First-principles data

[DFT-PBE] rhombohedral Ga2Ca (R-3m): atomic volume = 25.4 Å3/atom
[DFT-PBEsol] monoclinic MoW3Si8 (P2/m), +0.8% [001] uniaxial strain: density of states N(E) averaged over approximately EF ± 0.4 eV = 0.127 states/eV per atom, strain-induced change in total energy = 1.246 meV atom⁻¹, uniaxial stress (+ tensile, − compressive) = 3.710 GPa
[DFT-PBE] tetragonal Cd2SSe (P-4m2), +1% [100] uniaxial strain: lowest zone-center optical phonon frequency (negative if imaginary) = 45.56 cm^-1
[DFT (r2SCAN)] YVAl6 (Cmmm), Amm2 order with 80% unlike pairs: density of states N(E) averaged over approximately EF ± 0.4 eV = 0.360 states/eV per atom